Relaxed structures from a DFT study of these cases:
- a 2-atom Fe cluster on α-cristobalite SiO2(101) with 4.9 F per nm²
- a single Fe adatom on α-cristobalite SiO2(101) with 4.9 F per nm²
- a 3-atom Fe cluster on α-cristobalite SiO2(101) with 4.9 F per nm²
- a 4-atom Fe cluster on α-cristobalite SiO2(101) with 4.9 F per nm²
- a 5-atom Fe cluster on α-cristobalite SiO2(101) with 4.9 F per nm²
- a 6-atom Fe cluster on α-cristobalite SiO2(101) with 4.9 F per nm²

They can include metastable forms and reference structures, such as a clean host or a free molecule. Learned potentials proposed many of the starting structures, and made any amorphous part.

A slab (F8Fe3H8O56Si32, net moment 10 μB), relaxed in r2SCAN+rVV10 with the first 40 atoms held:
107
Lattice="12.8567 0 0 -2.0524 12.6918 0 0 0 26.7" pbc="T T F"
H 7.08 2.814 2
H 3.353 5.987 2
H -0.375 9.16 2
H 8.755 12.333 2
H 1.73 0.184 2.474
H 10.859 3.357 2.474
H 7.132 6.53 2.474
H 3.405 9.703 2.474
O 5.86 1.102 3.332
O 2.133 4.275 3.332
O 11.262 7.448 3.332
O 7.535 10.621 3.332
Si 6.589 2.542 3.355
Si 2.862 5.715 3.355
Si -0.866 8.888 3.355
Si 8.264 12.061 3.355
Si 2.254 0.294 3.843
O 9.267 0.518 3.774
Si 11.383 3.467 3.843
O 5.539 3.691 3.774
Si 7.656 6.64 3.843
O 1.812 6.864 3.774
Si 3.929 9.813 3.843
O 10.941 10.037 3.774
O 0 2.816 3.898
O 9.129 5.989 3.898
O 5.402 9.162 3.898
O 1.675 12.335 3.898
Si 5.232 0.017 4.345
O 2.383 1.84 4.29
Si 1.505 3.19 4.345
O 11.512 5.013 4.29
Si 10.634 6.363 4.345
O 7.785 8.186 4.29
Si 6.907 9.536 4.345
O 4.058 11.359 4.29
O 7.806 2.578 4.414
O 4.078 5.75 4.414
O 0.351 8.923 4.414
O 9.48 12.096 4.414
Si 9.105 1.721 4.842
Si 5.375 4.893 4.844
Si 10.78 11.24 4.842
O 10.408 2.673 4.867
O 6.681 5.845 4.865
Si 1.646 8.06 4.854
O 2.951 9.018 4.861
O -0.774 12.193 4.865
O 5.273 0.64 5.836
O 1.458 3.847 5.819
O 10.75 7.008 5.817
O 6.937 10.121 5.857
O 8.896 1.145 6.336
O 5.178 4.299 6.333
O 1.436 7.465 6.333
O 10.57 10.661 6.331
O 9.388 5.257 7.167
Si 4.718 0.344 7.322
Si 0.967 3.588 7.339
Si 10.157 6.691 7.272
O 5.534 8.437 7.308
Si 6.351 9.83 7.333
O 1.921 11.604 7.3
O 0.271 2.117 7.364
O 9.052 7.836 7.602
Si 9.508 1.291 7.824
O 3.674 1.486 7.753
Si 5.768 4.46 7.827
Si -1.689 10.797 7.825
O 5.367 11.033 7.754
O 10.982 0.648 7.89
O 7.263 3.846 7.9
O -0.068 4.702 7.855
Si 1.96 7.605 7.858
O -0.217 10.151 7.903
O 3.433 6.924 7.959
Si 8.789 4.2 8.207
O 2.183 9.17 8.234
Si 12.489 1.009 8.33
O 9.64 2.846 8.261
O 2.286 3.609 8.26
O 5.864 6.01 8.262
Si 4.941 7.33 8.323
Si 1.302 10.504 8.302
O -1.566 12.339 8.286
O 5.932 0.378 8.386
O 7.544 9.785 8.431
O 11.232 6.698 8.464
Si 8.909 8.988 8.715
O 8.534 0.51 8.838
Si 3.51 2.727 8.77
O 4.847 3.623 8.841
O 10.164 9.985 8.797
Si 5.191 12.242 8.804
O 0.92 6.949 8.864
Si -0.193 5.763 9.136
F 8.887 4.905 9.65
F 12.491 1.564 9.806
F 5.027 7.92 9.78
F 1.348 11.093 9.761
F 8.841 8.255 10.123
F 3.233 2.178 10.213
F 1.002 4.832 10.22
F 4.999 11.668 10.25
Fe 10.621 6.17 10.465
Fe -0.544 5.106 11.449
Fe 10.655 5.985 12.776

A slab (F8Fe3H8O56Si32, net moment 10 μB), relaxed in r2SCAN+rVV10 with the first 40 atoms held:
107
Lattice="12.8567 0 0 -2.0524 12.6918 0 0 0 26.7" pbc="T T F"
H 7.08 2.814 2
H 3.353 5.987 2
H -0.375 9.16 2
H 8.755 12.333 2
H 1.73 0.184 2.474
H 10.859 3.357 2.474
H 7.132 6.53 2.474
H 3.405 9.703 2.474
O 5.86 1.102 3.332
O 2.133 4.275 3.332
O 11.262 7.448 3.332
O 7.535 10.621 3.332
Si 6.589 2.542 3.355
Si 2.862 5.715 3.355
Si -0.866 8.888 3.355
Si 8.264 12.061 3.355
Si 2.254 0.294 3.843
O 9.267 0.518 3.774
Si 11.383 3.467 3.843
O 5.539 3.691 3.774
Si 7.656 6.64 3.843
O 1.812 6.864 3.774
Si 3.929 9.813 3.843
O 10.941 10.037 3.774
O 0 2.816 3.898
O 9.129 5.989 3.898
O 5.402 9.162 3.898
O 1.675 12.335 3.898
Si 5.232 0.017 4.345
O 2.383 1.84 4.29
Si 1.505 3.19 4.345
O 11.512 5.013 4.29
Si 10.634 6.363 4.345
O 7.785 8.186 4.29
Si 6.907 9.536 4.345
O 4.058 11.359 4.29
O 7.806 2.578 4.414
O 4.078 5.75 4.414
O 0.351 8.923 4.414
O 9.48 12.096 4.414
Si 9.104 1.718 4.846
Si 5.373 4.893 4.843
Si 1.646 8.062 4.847
Si 10.78 11.24 4.847
O 10.409 2.671 4.867
O 6.679 5.844 4.867
O 2.952 9.018 4.866
O -0.772 12.193 4.866
O 5.258 0.653 5.833
O 1.591 3.825 5.818
O 10.668 6.967 5.846
O 6.939 10.168 5.833
O 8.904 1.113 6.329
O 5.138 4.309 6.328
O 1.425 7.469 6.328
O 10.582 10.684 6.35
Si 4.705 0.383 7.323
O 0.235 2.182 7.32
Si 0.989 3.621 7.293
O 5.64 8.455 7.311
Si 6.38 9.889 7.319
O 1.904 11.644 7.322
O 9.373 5.336 7.429
Si 10.171 6.744 7.37
O -0.01 4.82 7.61
O 3.661 1.54 7.748
O 9.136 7.939 7.73
O 5.319 11.036 7.726
Si 9.488 1.287 7.826
O 7.251 3.813 7.808
Si 5.783 4.462 7.801
Si 2.027 7.617 7.816
Si -1.68 10.864 7.843
O 10.981 0.671 7.918
O 3.514 6.97 7.871
O -0.217 10.193 7.936
O 5.915 6.011 8.238
O 2.184 9.183 8.214
Si 12.487 1.069 8.301
O 9.584 2.828 8.259
Si 8.732 4.186 8.346
Si 5.019 7.342 8.292
Si 1.309 10.524 8.313
O -1.528 12.425 8.255
O 5.92 0.414 8.385
O 2.204 3.627 8.371
O 11.386 6.81 8.425
O 7.584 9.933 8.391
O 8.53 0.473 8.833
Si 3.5 2.766 8.782
O 4.815 3.686 8.836
Si 8.918 9.123 8.797
Si 5.165 12.24 8.788
O 1.095 6.845 8.88
O 10.175 10.126 8.863
Si -0.373 5.703 8.966
F 11.218 4.519 9.519
F 12.533 1.672 9.774
F 8.567 4.672 9.834
F 5.031 7.904 9.765
F 1.393 11.076 9.787
F 3.264 2.201 10.236
F 8.717 8.528 10.236
F 4.948 11.653 10.227
Fe 1.409 5.795 10.582
Fe -0.185 4.291 10.981
Fe 1.827 4.177 12.143

A slab (F8Fe3H8O56Si32, net moment 10 μB), relaxed in r2SCAN+rVV10 with the first 40 atoms held:
107
Lattice="12.8567 0 0 -2.0524 12.6918 0 0 0 26.7" pbc="T T F"
H 7.08 2.814 2
H 3.353 5.987 2
H -0.375 9.16 2
H 8.755 12.333 2
H 1.73 0.184 2.474
H 10.859 3.357 2.474
H 7.132 6.53 2.474
H 3.405 9.703 2.474
O 5.86 1.102 3.332
O 2.133 4.275 3.332
O 11.262 7.448 3.332
O 7.535 10.621 3.332
Si 6.589 2.542 3.355
Si 2.862 5.715 3.355
Si -0.866 8.888 3.355
Si 8.264 12.061 3.355
Si 2.254 0.294 3.843
O 9.267 0.518 3.774
Si 11.383 3.467 3.843
O 5.539 3.691 3.774
Si 7.656 6.64 3.843
O 1.812 6.864 3.774
Si 3.929 9.813 3.843
O 10.941 10.037 3.774
O 0 2.816 3.898
O 9.129 5.989 3.898
O 5.402 9.162 3.898
O 1.675 12.335 3.898
Si 5.232 0.017 4.345
O 2.383 1.84 4.29
Si 1.505 3.19 4.345
O 11.512 5.013 4.29
Si 10.634 6.363 4.345
O 7.785 8.186 4.29
Si 6.907 9.536 4.345
O 4.058 11.359 4.29
O 7.806 2.578 4.414
O 4.078 5.75 4.414
O 0.351 8.923 4.414
O 9.48 12.096 4.414
Si 9.104 1.719 4.847
Si 5.374 4.899 4.844
Si 1.65 8.063 4.847
Si 10.778 11.238 4.844
O 10.408 2.674 4.868
O 6.69 5.835 4.865
O 2.949 9.023 4.864
O -0.775 12.193 4.866
O 5.267 0.637 5.84
O 1.538 3.813 5.836
O 10.666 6.982 5.838
O 6.962 10.16 5.832
O 8.9 1.14 6.34
O 5.14 4.343 6.34
O 1.445 7.462 6.327
O 10.577 10.641 6.329
Si 4.719 0.321 7.324
O 0.265 2.077 7.312
Si 1.001 3.516 7.326
O 9.44 5.23 7.343
Si 10.148 6.685 7.334
O 5.716 8.345 7.26
Si 6.396 9.8 7.302
O 1.92 11.581 7.287
O 5.329 10.946 7.718
Si 9.499 1.247 7.837
O 3.68 1.471 7.767
O 7.245 3.798 7.805
Si 5.767 4.459 7.818
O -0.051 4.657 7.761
O 3.587 6.944 7.817
Si 2.115 7.58 7.799
O 9.079 7.811 7.769
Si -1.666 10.775 7.818
O 10.985 0.624 7.89
O -0.197 10.114 7.881
O 2.208 9.138 8.243
Si 12.498 0.977 8.308
O 9.594 2.788 8.325
Si 8.735 4.143 8.294
Si 1.318 10.471 8.289
O -1.533 12.325 8.254
O 5.933 0.32 8.391
O 2.222 3.544 8.38
O 5.928 5.976 8.375
O 11.377 6.747 8.376
O 7.605 9.886 8.383
Si 5.029 7.442 8.481
O 8.536 0.406 8.818
Si 3.52 2.694 8.806
O 4.831 3.625 8.834
Si -0.183 5.888 8.799
O 1.137 6.798 8.822
Si 8.912 9.045 8.796
O 10.211 9.989 8.824
Si 5.185 12.151 8.773
F 1.365 11.058 9.749
F 12.535 1.553 9.771
F 8.652 4.76 9.752
F -0.41 5.328 10.246
F 4.997 11.535 10.211
F 3.309 2.133 10.254
F 8.727 8.475 10.25
Fe 6.301 6.406 10.511
Fe 4.999 8.233 10.653
F 4.473 8.456 12.49
Fe 5.973 7.206 12.585

A slab (F8Fe3H8O56Si32, net moment 8 μB), relaxed in PBEsol with the first 40 atoms held:
107
Lattice="12.8567 0 0 -2.0524 12.6918 0 0 0 26.7" pbc="T T F"
H 7.08 2.814 2
H 3.353 5.987 2
H -0.375 9.16 2
H 8.755 12.333 2
H 1.73 0.184 2.474
H 10.859 3.357 2.474
H 7.132 6.53 2.474
H 3.405 9.703 2.474
O 5.86 1.102 3.332
O 2.133 4.275 3.332
O 11.262 7.448 3.332
O 7.535 10.621 3.332
Si 6.589 2.542 3.355
Si 2.862 5.715 3.355
Si -0.866 8.888 3.355
Si 8.264 12.061 3.355
Si 2.254 0.294 3.843
O 9.267 0.518 3.774
Si 11.383 3.467 3.843
O 5.539 3.691 3.774
Si 7.656 6.64 3.843
O 1.812 6.864 3.774
Si 3.929 9.813 3.843
O 10.941 10.037 3.774
O 0 2.816 3.898
O 9.129 5.989 3.898
O 5.402 9.162 3.898
O 1.675 12.335 3.898
Si 5.232 0.017 4.345
O 2.383 1.84 4.29
Si 1.505 3.19 4.345
O 11.512 5.013 4.29
Si 10.634 6.363 4.345
O 7.785 8.186 4.29
Si 6.907 9.536 4.345
O 4.058 11.359 4.29
O 7.806 2.578 4.414
O 4.078 5.75 4.414
O 0.351 8.923 4.414
O 9.48 12.096 4.414
Si 9.105 1.718 4.859
O 10.413 2.676 4.883
Si 5.38 4.893 4.858
O 6.688 5.85 4.884
Si 1.648 8.062 4.857
O 2.965 9.007 4.877
Si 10.784 11.233 4.861
O -0.775 12.203 4.878
O 1.546 3.824 5.843
O 10.665 6.992 5.843
O 6.962 10.194 5.83
O 5.24 0.618 5.854
O 1.435 7.433 6.342
O 10.609 10.607 6.341
O 8.889 1.147 6.362
O 5.187 4.343 6.374
Si 10.113 6.778 7.346
O 5.641 8.516 7.312
Si 6.406 9.953 7.326
Si 4.726 0.428 7.387
O 0.203 2.229 7.428
Si 1.014 3.621 7.357
O 9.372 5.34 7.411
O 1.943 11.718 7.579
O 3.734 1.669 7.734
O 0.02 4.853 7.734
O 9.077 7.957 7.736
O 5.35 11.11 7.733
Si 9.531 1.313 7.847
Si 2.104 7.743 7.792
Si -1.585 10.822 7.82
O 10.999 0.647 7.89
Si 5.801 4.516 7.868
O 3.534 6.953 7.88
O -0.127 10.152 7.92
O 7.265 3.836 7.954
O 2.361 9.32 7.983
O -1.49 12.41 8.136
Si 12.506 1.016 8.341
O 9.678 2.87 8.276
O 5.974 6.083 8.289
Si 5.035 7.386 8.279
O 6.007 0.565 8.391
O 2.222 3.682 8.43
Si 8.776 4.202 8.388
O 11.331 6.855 8.418
O 7.605 9.995 8.413
Si 1.318 10.599 8.635
Si 3.531 2.821 8.842
Si -0.201 6.032 8.805
Si 8.94 9.166 8.811
Si 5.198 12.323 8.801
O 8.587 0.528 8.903
O 4.814 3.804 8.927
O 1.079 7.057 8.908
O 10.24 10.112 8.866
F 5.02 8.045 9.758
F 0.638 11.905 9.783
F 12.525 1.471 9.855
F 8.818 4.727 9.878
Fe 3.191 9.392 10.059
F 4.952 11.676 10.232
F 3.315 2.233 10.287
F -0.351 5.466 10.273
F 8.724 8.568 10.256
Fe 1.491 8.192 10.749
Fe 1.386 10.363 10.805

A slab (F8Fe3H8O56Si32, net moment 8 μB), relaxed in rev-vdW-DF2 with the first 40 atoms held:
107
Lattice="12.8567 0 0 -2.0524 12.6918 0 0 0 26.7" pbc="T T F"
H 7.08 2.814 2
H 3.353 5.987 2
H -0.375 9.16 2
H 8.755 12.333 2
H 1.73 0.184 2.474
H 10.859 3.357 2.474
H 7.132 6.53 2.474
H 3.405 9.703 2.474
O 5.86 1.102 3.332
O 2.133 4.275 3.332
O 11.262 7.448 3.332
O 7.535 10.621 3.332
Si 6.589 2.542 3.355
Si 2.862 5.715 3.355
Si -0.866 8.888 3.355
Si 8.264 12.061 3.355
Si 2.254 0.294 3.843
O 9.267 0.518 3.774
Si 11.383 3.467 3.843
O 5.539 3.691 3.774
Si 7.656 6.64 3.843
O 1.812 6.864 3.774
Si 3.929 9.813 3.843
O 10.941 10.037 3.774
O 0 2.816 3.898
O 9.129 5.989 3.898
O 5.402 9.162 3.898
O 1.675 12.335 3.898
Si 5.232 0.017 4.345
O 2.383 1.84 4.29
Si 1.505 3.19 4.345
O 11.512 5.013 4.29
Si 10.634 6.363 4.345
O 7.785 8.186 4.29
Si 6.907 9.536 4.345
O 4.058 11.359 4.29
O 7.806 2.578 4.414
O 4.078 5.75 4.414
O 0.351 8.923 4.414
O 9.48 12.096 4.414
Si 9.105 1.715 4.866
O 10.414 2.677 4.894
Si 5.378 4.888 4.864
O 6.688 5.849 4.892
Si 1.647 8.06 4.859
O 2.964 9.011 4.89
Si 10.778 11.233 4.865
O -0.77 12.197 4.888
O 5.263 0.645 5.847
O 1.543 3.83 5.846
O 10.676 7.007 5.842
O 6.953 10.185 5.838
O 1.441 7.406 6.336
O 10.547 10.629 6.347
O 8.904 1.124 6.369
O 5.179 4.296 6.364
Si 6.413 9.921 7.34
Si 4.701 0.404 7.355
O 0.237 2.201 7.433
Si 1.025 3.615 7.369
O 9.433 5.313 7.402
Si 10.143 6.773 7.354
O 5.661 8.482 7.355
O 1.91 11.677 7.451
O 3.689 1.616 7.739
O 5.342 11.08 7.743
Si 5.832 4.463 7.847
O 0.034 4.845 7.771
Si 2.117 7.683 7.785
O 9.077 7.926 7.758
O -0.135 10.108 7.778
Si -1.593 10.798 7.809
O 11.031 0.601 7.898
Si 9.565 1.282 7.853
O 7.308 3.789 7.891
O 3.558 6.932 7.891
O 2.318 9.246 8.101
O -1.438 12.379 8.18
O 9.722 2.841 8.28
O 6.002 6.029 8.255
Si 5.064 7.342 8.332
O 5.965 0.512 8.4
Si 12.541 0.991 8.364
O 2.253 3.683 8.431
Si 8.809 4.174 8.365
O 11.372 6.873 8.418
O 7.624 9.998 8.418
Si 1.311 10.545 8.526
Si 3.541 2.79 8.845
Si -0.17 6.036 8.846
Si 8.947 9.145 8.831
Si 5.195 12.311 8.779
O 8.583 0.511 8.903
O 4.865 3.722 8.913
O 1.126 7.043 8.947
O 10.266 10.071 8.876
F 5.069 7.902 9.823
F 12.531 1.483 9.867
F 8.804 4.705 9.859
F 4.931 11.671 10.249
F 3.322 2.18 10.286
F -0.369 5.462 10.307
F 8.716 8.549 10.279
Fe 1.548 8.907 10.64
Fe 0.909 11.042 10.632
Fe 3.034 10.546 10.927
F -0.366 12.063 11.28

A slab (F8Fe3H8O56Si32, net moment 8 μB), relaxed in PBEsol with the first 40 atoms held:
107
Lattice="12.8567 0 0 -2.0524 12.6918 0 0 0 26.7" pbc="T T F"
H 7.08 2.814 2
H 3.353 5.987 2
H -0.375 9.16 2
H 8.755 12.333 2
H 1.73 0.184 2.474
H 10.859 3.357 2.474
H 7.132 6.53 2.474
H 3.405 9.703 2.474
O 5.86 1.102 3.332
O 2.133 4.275 3.332
O 11.262 7.448 3.332
O 7.535 10.621 3.332
Si 6.589 2.542 3.355
Si 2.862 5.715 3.355
Si -0.866 8.888 3.355
Si 8.264 12.061 3.355
Si 2.254 0.294 3.843
O 9.267 0.518 3.774
Si 11.383 3.467 3.843
O 5.539 3.691 3.774
Si 7.656 6.64 3.843
O 1.812 6.864 3.774
Si 3.929 9.813 3.843
O 10.941 10.037 3.774
O 0 2.816 3.898
O 9.129 5.989 3.898
O 5.402 9.162 3.898
O 1.675 12.335 3.898
Si 5.232 0.017 4.345
O 2.383 1.84 4.29
Si 1.505 3.19 4.345
O 11.512 5.013 4.29
Si 10.634 6.363 4.345
O 7.785 8.186 4.29
Si 6.907 9.536 4.345
O 4.058 11.359 4.29
O 7.806 2.578 4.414
O 4.078 5.75 4.414
O 0.351 8.923 4.414
O 9.48 12.096 4.414
Si 9.107 1.719 4.858
O 10.415 2.674 4.884
Si 5.377 4.892 4.854
O 6.686 5.847 4.884
Si 1.65 8.06 4.862
O 2.957 9.022 4.88
Si 10.782 11.236 4.857
O -0.769 12.196 4.883
O 5.244 0.662 5.846
O 1.538 3.827 5.827
O 6.946 10.16 5.845
O 10.68 6.969 5.853
O 8.91 1.13 6.357
O 5.16 4.303 6.351
O 1.45 7.469 6.355
O 10.59 10.648 6.355
Si 1.015 3.62 7.341
Si 4.755 0.369 7.362
O 0.324 2.156 7.449
Si 10.214 6.736 7.393
O 5.682 8.437 7.365
Si 6.423 9.876 7.351
O 1.954 11.631 7.368
O 9.453 5.304 7.46
O -0.001 4.79 7.728
Si 9.552 1.277 7.844
O 7.324 3.793 7.792
Si 5.855 4.455 7.812
Si 2.073 7.621 7.847
O 9.137 7.902 7.761
Si -1.629 10.808 7.841
O 5.359 11.023 7.773
O 11.04 0.634 7.873
O 3.695 1.492 7.875
O 3.552 6.936 7.89
O -0.16 10.128 7.904
O 2.283 9.189 8.238
O 9.679 2.815 8.319
O 2.325 3.698 8.311
O 5.977 5.999 8.279
Si 5.052 7.321 8.344
Si 1.349 10.496 8.345
O -1.456 12.368 8.253
O 6 0.435 8.394
Si 12.536 0.999 8.362
Si 8.794 4.164 8.38
O 11.431 6.843 8.445
O 7.644 9.945 8.412
Si 3.568 2.806 8.791
Si 8.959 9.097 8.831
Si 5.23 12.241 8.829
O 8.611 0.46 8.878
O 4.93 3.649 8.882
O 1.096 6.922 8.921
O 10.248 10.07 8.893
Si -0.335 5.742 9.045
F 11.302 4.692 9.745
F 5.053 7.862 9.831
F 1.372 11.033 9.835
F 12.522 1.466 9.879
F 8.599 4.642 9.874
F 3.194 2.418 10.318
F 8.741 8.523 10.285
F 4.987 11.684 10.284
Fe 1.117 6.014 10.662
Fe 1.652 3.957 11.132
Fe -0.361 4.616 11.472

A slab (F8Fe3H8O56Si32, net moment 10 μB), relaxed in rev-vdW-DF2 with the first 40 atoms held:
107
Lattice="12.8567 0 0 -2.0524 12.6918 0 0 0 26.7" pbc="T T F"
H 7.08 2.814 2
H 3.353 5.987 2
H -0.375 9.16 2
H 8.755 12.333 2
H 1.73 0.184 2.474
H 10.859 3.357 2.474
H 7.132 6.53 2.474
H 3.405 9.703 2.474
O 5.86 1.102 3.332
O 2.133 4.275 3.332
O 11.262 7.448 3.332
O 7.535 10.621 3.332
Si 6.589 2.542 3.355
Si 2.862 5.715 3.355
Si -0.866 8.888 3.355
Si 8.264 12.061 3.355
Si 2.254 0.294 3.843
O 9.267 0.518 3.774
Si 11.383 3.467 3.843
O 5.539 3.691 3.774
Si 7.656 6.64 3.843
O 1.812 6.864 3.774
Si 3.929 9.813 3.843
O 10.941 10.037 3.774
O 0 2.816 3.898
O 9.129 5.989 3.898
O 5.402 9.162 3.898
O 1.675 12.335 3.898
Si 5.232 0.017 4.345
O 2.383 1.84 4.29
Si 1.505 3.19 4.345
O 11.512 5.013 4.29
Si 10.634 6.363 4.345
O 7.785 8.186 4.29
Si 6.907 9.536 4.345
O 4.058 11.359 4.29
O 7.806 2.578 4.414
O 4.078 5.75 4.414
O 0.351 8.923 4.414
O 9.48 12.096 4.414
Si 9.105 1.715 4.866
O 10.416 2.673 4.893
Si 5.374 4.889 4.861
O 6.687 5.846 4.893
Si 1.648 8.058 4.865
O 2.96 9.019 4.892
Si 10.78 11.235 4.864
O -0.765 12.194 4.892
O 5.269 0.662 5.843
O 1.569 3.832 5.835
O 6.942 10.171 5.846
O 10.667 6.981 5.852
O 8.9 1.103 6.357
O 5.132 4.292 6.352
O 1.421 7.455 6.354
O 10.574 10.649 6.364
Si 4.713 0.373 7.338
Si 0.996 3.618 7.336
O 5.66 8.431 7.339
Si 6.384 9.885 7.342
O 1.918 11.621 7.322
O 0.233 2.174 7.362
O 9.398 5.311 7.442
Si 10.164 6.746 7.382
O 0.011 4.828 7.709
O 9.094 7.924 7.747
O 3.643 1.515 7.773
O 7.279 3.762 7.807
Si 5.805 4.429 7.826
Si 2.056 7.605 7.84
O 5.302 11.025 7.751
O 11.001 0.612 7.932
Si 9.512 1.262 7.858
O 3.534 6.92 7.882
O -0.192 10.128 7.935
Si -1.657 10.823 7.858
O 2.251 9.176 8.243
Si 12.511 1.029 8.341
O 9.642 2.811 8.304
O 5.958 5.983 8.281
Si 5.039 7.312 8.329
Si 1.331 10.501 8.331
O -1.476 12.392 8.258
O 5.923 0.422 8.422
O 2.225 3.625 8.408
Si 8.755 4.16 8.373
O 11.381 6.851 8.444
O 7.589 9.957 8.428
Si 3.51 2.744 8.822
Si 8.914 9.111 8.834
Si 5.166 12.23 8.831
O 8.545 0.459 8.883
O 4.851 3.645 8.883
O 1.094 6.884 8.934
O 10.201 10.092 8.905
Si -0.37 5.763 9.032
F 11.258 4.575 9.655
F 12.554 1.578 9.84
F 5.032 7.879 9.816
F 1.39 11.063 9.817
F 8.563 4.658 9.868
F 3.265 2.186 10.293
F 8.703 8.509 10.284
F 4.939 11.636 10.28
Fe 1.202 6.215 10.841
Fe -0.218 4.63 11.248
Fe 1.968 4.484 12.087

A slab (F8Fe4H8O56Si32, net moment 14 μB), relaxed in r2SCAN+rVV10 with the first 40 atoms held:
108
Lattice="12.8567 0 0 -2.0524 12.6918 0 0 0 26.7" pbc="T T F"
H 7.08 2.814 2
H 3.353 5.987 2
H -0.375 9.16 2
H 8.755 12.333 2
H 1.73 0.184 2.474
H 10.859 3.357 2.474
H 7.132 6.53 2.474
H 3.405 9.703 2.474
O 5.86 1.102 3.332
O 2.133 4.275 3.332
O 11.262 7.448 3.332
O 7.535 10.621 3.332
Si 6.589 2.542 3.355
Si 2.862 5.715 3.355
Si -0.866 8.888 3.355
Si 8.264 12.061 3.355
Si 2.254 0.294 3.843
O 9.267 0.518 3.774
Si 11.383 3.467 3.843
O 5.539 3.691 3.774
Si 7.656 6.64 3.843
O 1.812 6.864 3.774
Si 3.929 9.813 3.843
O 10.941 10.037 3.774
O 0 2.816 3.898
O 9.129 5.989 3.898
O 5.402 9.162 3.898
O 1.675 12.335 3.898
Si 5.232 0.017 4.345
O 2.383 1.84 4.29
Si 1.505 3.19 4.345
O 11.512 5.013 4.29
Si 10.634 6.363 4.345
O 7.785 8.186 4.29
Si 6.907 9.536 4.345
O 4.058 11.359 4.29
O 7.806 2.578 4.414
O 4.078 5.75 4.414
O 0.351 8.923 4.414
O 9.48 12.096 4.414
Si 9.102 1.718 4.846
Si 5.376 4.891 4.845
Si 1.649 8.064 4.845
Si 10.779 11.238 4.846
O 10.407 2.672 4.866
O 6.68 5.846 4.866
O 2.953 9.019 4.865
O -0.774 12.193 4.864
O 5.266 0.658 5.829
O 1.538 3.824 5.832
O 10.659 6.989 5.835
O 6.936 10.16 5.836
O 8.892 1.125 6.33
O 5.173 4.296 6.33
O 1.445 7.467 6.329
O 10.592 10.642 6.332
Si 4.712 0.36 7.313
O 0.223 2.107 7.282
Si 0.97 3.539 7.314
O 9.369 5.266 7.313
Si 10.107 6.704 7.323
O 5.635 8.44 7.309
Si 6.374 9.877 7.321
O 1.928 11.611 7.271
O 3.653 1.501 7.744
O -0.068 4.698 7.734
O 9.051 7.852 7.738
O 5.329 11.033 7.735
Si 9.503 1.267 7.821
Si 5.781 4.441 7.821
Si 2.055 7.612 7.82
Si -1.656 10.805 7.824
O 10.974 0.607 7.872
O 7.251 3.781 7.891
O 3.524 6.946 7.886
O -0.184 10.151 7.902
O 9.65 2.819 8.244
O 5.924 5.993 8.244
O 2.212 9.167 8.229
O -1.523 12.364 8.217
Si 12.479 0.995 8.283
Si 8.761 4.156 8.309
Si 5.03 7.328 8.306
Si 1.334 10.51 8.286
O 5.917 0.395 8.383
O 2.18 3.557 8.385
O 11.318 6.748 8.387
O 7.587 9.909 8.386
O 8.521 0.49 8.83
Si 3.492 2.719 8.788
O 4.792 3.661 8.826
Si -0.232 5.902 8.802
O 1.07 6.844 8.831
Si 8.897 9.069 8.786
O 10.205 10.009 8.812
Si 5.169 12.237 8.801
F 12.516 1.613 9.733
F 1.449 11.125 9.736
F 8.794 4.733 9.77
F 5.066 7.903 9.768
F 3.29 2.144 10.242
F -0.436 5.309 10.235
F 8.727 8.506 10.242
F 4.958 11.651 10.235
Fe 10.769 10.514 11.558
Fe -0.008 11.24 11.985
Fe 0.056 0.008 12.093
Fe 2.174 0.779 12.452
